Calculated properties

Compound	Symmetry	System	Method	Remark	Result
wurtzite GaN	-	Tc on Ga's site, charge +1, spin 1/2, about Cs symmetry, nucleus: Ga with 4 N at 1.93 to 1.98 Å, 3.15 Å from the atom with the most spin, mean of 4 alike	PBEsol on HSE06 geometries	the isotropic part lacks core polarization	isotropic hyperfine parameter a(⁶⁹Ga) 22.4 MHz; ⁶⁹Ga anisotropic hyperfine parameter b (A∥ = a + 2b) 2.02 MHz
amorphous Ga-Zn oxide (Ga:Zn = 1:5)	-	O atom (neighbours Ga at 1.89 Å (which has 3 O), Zn at 2.01 Å (4 O), Zn at 2.03 Å (4 O), Zn at 2.03 Å (4 O); 3.18 Å from the defect) at an O vacancy holding one H (charge 0; as H on metal; the missing O was bonded to 2 Ga and 1 Zn; nearest metals Ga at 1.8 Å, Ga at 1.8 Å, Zn at 1.9 Å, Zn at 3.3 Å and Zn at 3.4 Å)	LAK on r2SCAN geometries	not checked against measurements; a learned potential made the glass; it may ionize in a larger cell; this form is never the stable one in HSE06	Fermi contact coupling A_iso of ¹⁷O -48.7 MHz; ¹⁷O hyperfine tensor eigenvalue closest to zero -38.3 MHz; principal ¹⁷O hyperfine coupling constant of intermediate magnitude -38.9 MHz; ¹⁷O hyperfine principal value (largest in magnitude) -68.9 MHz
InP (indium monophosphide)	-	P–Sn complex (PIn–SnIn), charge +1, Cs symmetry, local vibrational mode: the 9th highest of 11, in a phonon gap	r²SCAN	its lab check passed, but had no case like this	ω_harm 215 cm-1
Si-N bond breaking by H2O, with assistance from NH3, in the water-solvated Si(CH3)2(NH2)-NHSiH3 cluster model of SiCN	-	with 3 extra explicit water molecules and 1 M etchant, via an associative route	ωB97M-V/C-PCM//B3LYP-D4	this method missed its lab check; the change with temperature is unreliable; ωB97M-V's Si-N barriers are far below those from measured etch rates	log10 of the per-bond transition state theory rate in s⁻¹ at 80 °C in 1 M etchant -3.9
AlH(CH3)2* dissociation to Al(CH3)2* and H* on the Al/Sc-terminated Al3Sc(111) surface at a preadsorbed Cl coverage of 8.6 nm⁻²	-	1.16 nm² surface supercell	r2SCAN+rVV10//rev-vdW-DF2	the same calculation in rev-vdW-DF2 missed its lab check on clean surfaces' barriers; the saddle has no imaginary mode on a rigid slab; the layer rearranges into a higher form than its reference, and a lower one may exist; any barrier to entering the layer is left out	transition-state energy relative to the gas-phase reactant -1.37 eV
trigonal yttrium oxide fluoride	-	Cd-for-Y substitution (CdY)	DD-RSH-CAM	the carriers may be the host's own; a charge may not be stable; the host's gap may be too wide; this method missed its lab check	E(1-/3-) - E_VBM 7.43 eV; E_CBM - E(1-/3-) 1.09 eV; E(3-/4-) - E_VBM 7.86 eV; E_CBM - E(3-/4-) 0.66 eV
SiC (carborundum)	F-43m, #216	carbon recoil atom, PKA coordinated by 4 Si, 184-atom supercell, 0 K, recoil direction [-0.2 -1 -0.57], 29° from the direction to a bonded neighbor, impact parameter 0.9 Å with the Si atom 1.6 Å ahead, single trajectory, PKA energy 35.7 eV	r2SCAN molecular dynamics	-	primary knock-on atom (PKA) kinetic energy E_k at a simulation time of 2.35 fs 30.53 eV; primary knock-on atom (PKA) kinetic energy E_k at a simulation time of 3.31 fs 25.04 eV; primary knock-on atom (PKA) kinetic energy E_k at a simulation time of 4.84 fs 17.34 eV; primary knock-on atom (PKA) kinetic energy E_k at a simulation time of 7.31 fs 18.08 eV; primary knock-on atom (PKA) kinetic energy E_k at a simulation time of 10.6 fs 16.08 eV; primary knock-on atom (PKA) kinetic energy E_k at a simulation time of 16.37 fs 3.19 eV
gas-phase ion-pair formation e⁻ + Se(NH2)(NEt2) → Se(NH2)⁻ + NEt2⁺ (rearranged) + e⁻	-	-	r2SCAN-D4//ωB97X-D3(BJ)	not checked against measurements	thermochemical threshold at 0 K 5.67 eV
unmodified gold (111)	-	ordered monolayer of the amine C6H7N (R-NH2 → RNH2*, R = phenyl), areal density 4.58 nm⁻², 2-molecule supercell	BEEF-vdW on rev-vdW-DF2 geometries	not checked against measurements; without the herringbone reconstruction; no molecule is bonded to the surface	ΔE_rxn per molecule (vs uncoated surface + gas, negative if favourable) -0.55 eV
TaAl3	I4/mmm	D022 structure, in shear on (110) along [1-11], other stresses relaxed	r²SCAN	past the first instability in r2SCAN	shear-induced dilatation at 21% shear strain 2.6 %; shear-induced dilatation at 24.5% shear strain 3.4 %
OH-terminated α-Al2O3(0001) with a bridging-OH coverage of 15.3 per nm²	-	reaction O-AlMe(OiPr)* + O3 → O-Al(OiPr)(CH2-OOOH)* (oxidant's insertion; following O-H* + AlMe2(OiPr) → O-AlMe(OiPr)* + CH4; the grafted Al is bonded to one O and one OH of the surface), surface cell area 1.37 nm²	RPBE//r2SCAN+rVV10	not checked against measurements; other bonds change too	reaction energy with the separated reactants as the zero of energy, to the product -3.51 eV
a Ga vacancy near the interface of SiO2 on GaN(1-100)	-	0.6 Å into the GaN from interface 2, at a site bonded to 3 N + 1 O	HSE	one site in one model; shallow levels aren't counted; includes a wider rearrangement of the stack; the carrier is trapped on other atoms nearby	equilibrium charge state with E_F = E_VBM of GaN 3 e; charge state with the lowest formation energy for E_F at the CBM of GaN -3 e